Cl-substituted TiO2-terminated tetragonal SrTiO3(001), initially bare, with 0.8 O per nm² each swapped for 2 Cl, reaction O(surface) + 2 HCl(g) → 2 Cl(surface) + H2O(g), 1.21 nm² slab cell by RPA@PBEsol//r2SCAN+rVV10 (remark: not checked against measurements) -> mean reaction energy (from zero up to this coverage) -1.97 eV